SevenNet-0 (machine-learned potential) predicts that BAl2Sb2As in P3m1 has a B0 of 61 GPa.
In the lab, unstrained SiC (phase not stated) shows a band gap of 2.86 eV (single crystal, 300 K, optical absorption). r2SCAN50 predicts that SiC in P3m1 ((112̄0)-plane biaxial strain: -2%) has a theoretical Eg of 4.97 eV.